Ba₈CsK₃O₁₀ [P3̄m1, No. 164]
functional: HSE06
computed electronic band gap E_g with SOC included: 2.04 eV

Ba₄Bi₂GaInO₁₂ [R3̄, No. 148]
functional: HSE06
computed electronic band gap E_g with SOC included: 0.96 eV

As₅O₂₅Ta₄V [P4/n, No. 85]
functional: HSE06
computed electronic band gap E_g with SOC included: 3.55 eV

Ca₈O₃₁Ta₁₆ [Pm, No. 6]
functional: HSE06
computed electronic band gap E_g with SOC included: 1.69 eV

IrO₃₂Sr₁₂Ta₇ [P1, No. 1]
functional: HSE06
computed electronic band gap E_g with SOC included: 2.11 eV
energy above the convex hull of competing phases: 64 meV atom⁻¹

Pb16PdZr3Ti12O48 [P4mm]
functional: HSEsol
computed electronic band gap E_g with SOC included: 2.15 eV
crystal density: 8.24 g/cc
energy above the convex hull of competing phases: 32 meV atom⁻¹

Bi15CuTi15MoO56 [P1]
functional: HSE06
computed electronic band gap E_g with SOC included: 1.64 eV

Al₅BeCu₅Mg₉Te₂₀ [I4̄, No. 82]
functional: HSE06
computed electronic band gap E_g with SOC included: 2.40 eV

ZnIn2(P2S6)2 [P2]
functional: HSE06
computed electronic band gap E_g with SOC included: 2.61 eV

HgMg₂₄O₃₂Zn₇ [P4̄2m, No. 111]
functional: HSE06
computed electronic band gap E_g with SOC included: 2.70 eV

La₁₂NaO₂₄Sn₂V [R3̄, No. 148]
functional: HSE06
computed electronic band gap E_g with SOC included: 3.30 eV

As₈Ga₃₂NP₂₃ [I222, No. 23]
functional: r²SCANh
computed electronic band gap E_g with SOC included: 1.59 eV
crystal density: 4.52 g/cc
energy above the convex hull of competing phases: 29 meV atom⁻¹